Crystal, Case, Functional, Remark, Initial-state energy (molecule next to the bond) referenced to the free gas and the bare glass [eV]
"hydrogenated amorphous silicon carbide (a-SiC:H, 42 at.% H, Si₄₀C₄₄H₆₀ cell)", "reaction Si-C + HBr → Si-Br + H-C of one molecule with one Si-C bond, one 1.88 Å site chosen for a low transition-state energy, attacked Si having 3 C and 1 Si nearest neighbours, leaving C having 2 H and 2 Si, at angles of 111°, 111° and 112° to the bond", r2SCAN on r2SCAN+rVV10 geometries, not checked against measurements; the glass is a bond-switching model, 0.04
borophosphosilicate glass (BPSG) with 3 B and 2 P atoms per 14 Si atoms (Si₂₈B₆P₄O₇₅ cell), "reaction Si-O + CH3OH → Si-OCH3 + H-O of one molecule with one Si-O bond, scissile bond 1.63 Å, one site picked for a low-lying TS, Si reaction center bound to 4 O, departing O bound to 1 P and 1 Si at 151° from the scissile bond", PBE0-D3(BJ) on r2SCAN+rVV10 geometries, not checked against measurements; the glass is a bond-switching model, -0.55
"hydrogenated amorphous silicon, with 10% H (modelled as H12Si108)", "reaction Si-H + HBr → Si-Br + H2 of one molecule with one Si-H bond, at one 1.49 Å bond picked for a low transition state, with the attacked Si bonded to H at 1.49, Si at 2.37, Si at 2.42 and Si at 2.48 Å, and the leaving H to 1 Si", r2SCAN+rVV10, not checked against measurements; a learned potential made the glass; some cells of the glass have a lower form, -0.11
a-InGaZnO₄, "reaction Ga-O + CH3OH → Ga-OCH3 + H-O of one molecule with one Ga-O bond, at one 1.91 Å bond of the attacked GaO5 unit, selected for low transition-state energy, the leaving O bound to 2 Ga and 1 In at 104° and 105° from the bond", r2SCAN+rVV10, not checked against measurements; a learned potential made the glass; other bonds change too; the search is unsure in glasses with a metal, 0.36
amorphous SiCN:H dielectric whose H atomic fraction is 21% (represented by Si₄₆N₃₂C₂₆H₂₈), "reaction Si-H + HCl → Si-Cl + H2 of one molecule with one Si-H bond, at one 1.49 Å bond picked for a low transition state and for a low product, with the attacked Si bonded to 1 H, 2 N and 1 C, and the leaving H to 1 Si", PBE0-D3(BJ) on r2SCAN+rVV10 geometries, not checked against measurements; the glass is a bond-switching model; this glass's gap and easiest reactions may be those of defects, -0.31
a-Hf₂Si₂O₅N₂, "reaction Hf-N + H2 → Hf-H + H-N of one molecule with one Hf-N bond, at a typical Hf–N linkage of 2.46 Å, target Hf bonded to 5 O and 3 N, leaving N to 1 Si and 3 Hf, with Hf–N–X angles of 94°, 94° and 127°", PBE0-D3(BJ) on r2SCAN+rVV10 geometries, not checked against measurements; a learned potential made the glass; the search is unsure in glasses with a metal, 0.92
amorphous silicon oxycarbide with 9% C and no H (modelled as Si42C10O64), "reaction Si-C + H2S → Si-SH + H-C of one molecule with one Si-C bond, at one 1.97 Å bond picked for a low product, with the attacked Si bonded to 3 O and 1 C, and the leaving C to 4 Si at angles of 100°, 110° and 111° to the bond", r2SCAN+rVV10, not checked against measurements; the glass is a bond-switching model, -0.45
low-density non-crystalline SiO₂, "reaction Si-O + HCl → Si-Cl + H-O of one molecule with one Si-O bond, scission of one 1.64 Å bond chosen for its low-energy product, with 4 O around the attacked silicon and 2 Si subtending 134° at the leaving oxygen", r2SCAN on r2SCAN+rVV10 geometries, not checked against measurements; the glass is a bond-switching model, -0.14
"a-SiOCN (11 at.% H, Si₄₀O₄₀N₁₈C₁₀H₁₄ supercell)", "reaction Si-O + CH3OH → Si-OCH3 + H-O of one molecule with one Si-O bond, site selected as typical, Si–O distance 1.62 Å, first shell of 2 O and 2 N for the attacked Si and 2 Si for the leaving O, Si–O–Si = 130°", rev-vdW-DF2 on r2SCAN+rVV10 geometries, not checked against measurements; the glass is a bond-switching model, -0.04
Si-rich a-SiN:H with 13 at.% H (Si₅₂N₅₆H₁₆ model), "reaction Si-Si + H2 → Si-H + H-Si of one molecule with one Si-Si bond, at one 2.37 Å bond picked as typical, with the attacked Si bonded to 2 N and 2 Si, and the leaving Si to 1 H, 2 N and 1 Si at angles of 100°, 114° and 119° to the bond", PBE0-D3(BJ) on r2SCAN+rVV10 geometries, not checked against measurements; the glass is a bond-switching model, -0.16
OSG network (SiCOH) of composition Si₃₂C₁₆O₄₈H₃₂ whose bridging units are 25% CH₂, "reaction Si-C + CH3OH → Si-OCH3 + H-C of one molecule with one Si-C bond, at one 1.84 Å Si–C linkage selected for a low-energy final state, target Si bonded to 3 O and 1 C, leaving C to 2 H and 2 Si, with Si–C–X angles of 106°, 111° and 117°", r2SCAN on r2SCAN+rVV10 geometries, not checked against measurements; the glass is a bond-switching model, -0.36
a-HfSiO₄, "reaction Si-O + HBr → Si-Br + H-O of one molecule with one Si-O bond, for cleavage of one 1.6 Å bond chosen for its low transition- and final-state energies, with attack on Si bound to 4 O and the leaving O bridging 2 Si at 130°", r2SCAN+rVV10, not checked against measurements; a learned potential made the glass; other bonds change too; the search is unsure in glasses with a metal, 0.28
fluorinated silica glass (SiOF) at 7 at.% F (simulated as Si₃₆F₈O₆₈), "reaction Si-O + H2S → Si-SH + H-O of one molecule with one Si-O bond, one bond chosen as representative, 1.61 Å long, coordination 4 O at the attacked Si and 2 Si at the leaving O, angle at that O 168°", r2SCAN on r2SCAN+rVV10 geometries, not checked against measurements; the glass is a bond-switching model, 0.46
a-GeO₂, "reaction Ge-O + HBr → Ge-Br + H-O of one molecule with one Ge-O bond, one bond chosen as representative, 1.75 Å long, coordination 4 O at the attacked Ge and 2 Ge at the leaving O, angle at that O 135°", rev-vdW-DF2 on r2SCAN+rVV10 geometries, not checked against measurements; a learned potential made the glass, -0.45